Simulation summary

* Hg2GeSe4 (space group I-4): r2SCANh magnetization M 0.00 μB/atom